r2SCAN molecular dynamics run on Al₂O₃, O primary knock-on atom (PKA), corundum structure, bonded to 4 Al, 190-atom cell at 0 K, kicked about 3° off the line of one of its bonds, away from that neighbour, 45° from pointing at a bonded neighbour, 60° from the c axis, on a line that passes 1.0 Å from the O atom 4.5 Å ahead, one trajectory after a recoil of 35.7 eV finished: number of surviving Al vacancies = 0.00, number of surviving O vacancies = 1, total number of atoms left in interstitial, off-lattice or antisite positions = 2, N_repl (same-species replacements) = 0.00, final PKA displacement = 5.1 Å